Calculated properties

post-perovskite Fe2O3 (Cmcm)
functional: r2SCAN+U
ΔHf: -1.53 eV per atom
experimental value: Fe2O3 (haematite, R-3c): formation enthalpy = -824.2 kJ/mol (298.15 K)

orthorhombic LiLaTc₂O₆ (Pmc2₁)
functional: DFT (PBEsol)
ΔHf: -2.08 eV per atom

trigonal HfTi₂O₆ (P312)
functional: r2SCANh
ΔHf: -3.35 eV per atom

La2Ir3Si2 (Amm2)
functional: DFT (PBE)
ΔHf: -0.94 eV per atom

monoclinic P₃O₂I₇ (Pm)
functional: optB86b-vdW
ΔHf: -0.38 eV per atom

orthorhombic FeOF (iron oxyfluoride) (Pbca)
functional: r2SCAN+U
ΔHf: -2.12 eV per atom

tetragonal URh₂B₂C (I4/mmm)
functional: DFT (r2SCAN)
ΔHf: -0.56 eV per atom

orthorhombic Fr₂ZrAs₂ (Ibam)
functional: r2SCAN+rVV10
ΔHf: -0.84 eV per atom

orthorhombic NbO₂F (niobium dioxyfluoride) (Pma2)
functional: r2SCAN+D4
ΔHf: -3.09 eV per atom

rhombohedral Ag₃FeCl₆ (R3)
functional: r2SCAN+U+rVV10
ΔHf: -0.78 eV per atom

cubic Sr₂InNbO₆ (Fm3̄m)
functional: r2SCANh
ΔHf: -2.87 eV per atom

orthorhombic Ba₂CdAs₂ (Cmc2₁)
functional: HSEsol
ΔHf: -1.11 eV per atom

tetragonal NaSrTc₂O₆ (I4̄2m)
functional: DFT (r2SCAN)
ΔHf: -2.10 eV per atom

KScP2S7 (C2)
functional: HSEsol
ΔHf: -0.95 eV per atom

RbNa(BF4)2 (P-3)
functional: DFT (r2SCAN)
ΔHf: -3.21 eV per atom

rhombohedral In₄PbBi₅ (R3m), spin-unpolarized
functional: DFT (r2SCAN)
ΔHf: -0.04 eV per atom

tetragonal Au₃Al₄ (I4/mmm)
functional: DFT (r2SCAN)
ΔHf: -0.36 eV per atom

rhombohedral Fe₃AsH (R3̄m)
functional: DFT (r2SCAN)
ΔHf: 0.04 eV per atom

rhombohedral LuSiH₄Cl₃ (R3̄)
functional: PBE0
ΔHf: -1.09 eV per atom

orthorhombic RbNiMoCl₆ (P222₁)
functional: r2SCAN+U+rVV10
ΔHf: -1.38 eV per atom

hexagonal Rb₂O₂ (rubidium peroxide) (P6₃/mmc)
functional: DFT (r2SCAN)
ΔHf: -1.06 eV per atom
experimental value: Rb2O2 (Immm): formation enthalpy = -472 kJ/mol (298 K)

monoclinic WOs₄ (P2₁/m)
functional: DFT (r2SCAN)
ΔHf: -0.03 eV per atom

monoclinic YCrAc₂O₆ (P2₁/c)
functional: r2SCAN+U
ΔHf: -3.48 eV per atom

GdCu2NiO6 (P-1)
functional: DFT (r2SCAN)
ΔHf: -1.39 eV per atom

Hf3Ni4Sb4 (P-43m)
functional: DFT (r2SCAN)
ΔHf: -0.65 eV per atom

monoclinic RbInCrF₄ (Cm)
functional: DFT (r2SCAN)
ΔHf: -2.47 eV per atom

tetragonal Mn₂Si₂P (P4̄c2)
functional: DFT (PBE)
ΔHf: -0.35 eV per atom

tetragonal SrBeGe₂S₆ (I4/mcm)
functional: DFT (r2SCAN)
ΔHf: -0.69 eV per atom

orthorhombic RbK₃Ni₄O₈ (Cmm2)
functional: DFT (r2SCAN)
ΔHf: -1.19 eV per atom

tetragonal KB₃H (I4/mmm)
functional: DFT (r2SCAN)
ΔHf: -0.31 eV per atom

hexagonal K₂MnTeO₆ (P6̄m2)
functional: r2SCAN+U
ΔHf: -1.66 eV per atom

trigonal Be₁₆Al₂Si₂C₁₁ (P3̄m1)
functional: DFT (r2SCAN)
ΔHf: -0.26 eV per atom